At the PBE+D3(BJ) level, 2H-tungsten diselenide (ε_biax = +1.2% in the (0001) plane) shows a strain normal to the (0001) plane of -0.457 %.